DFT results

m-hafnium dioxide, N–Sr defect pair (N$_\text{O}$–Sr$_\text{Hf}$), charge +2, spin 1/2, on the O site with 3 Hf at a mean 2.08 Å, about C1 symmetry, nucleus: Hf with 7 O at 2.03 to 2.36 Å, 3.24 Å from the atom with the most spin by r2SCAN on HSE06 geometries => Voronoi spin population of the atom 0.011 electrons
4H-carborundum in P6$_{3}$mc, Al–C defect pair (Al$_\text{Si}$–C$_\text{Si}$), 4H polytype, charge 0, spin 1/2, on the quasi-cubic site of Si and the quasi-cubic site of Si, about C1 symmetry, nucleus: C with 3 Si at 1.85 to 1.87 Å and 1 Al at 1.96 Å, 3.26 Å from the atom with the most spin by r2SCAN on HSE06 geometries => Voronoi spin population of the atom 0.083 electrons
diamond cubic elemental silicon, Pt–Sn defect pair (Pt$_\text{Si}$–Sn$_\text{Si}$), charge +1, spin 1/2, about Cs symmetry, nucleus: Si with 4 Si at 2.35 to 2.36 Å, 3.77 Å from the atom with the most spin by HSE06 => Voronoi spin population of the atom 0.019 electrons, integrated s spin density inside the atomic PAW sphere 0.001 electrons, p-orbital spin population in the atom's PAW sphere 0.008 electrons, N$_{d}$↑ − N$_{d}$↓ in the atom's PAW sphere 0.001 electrons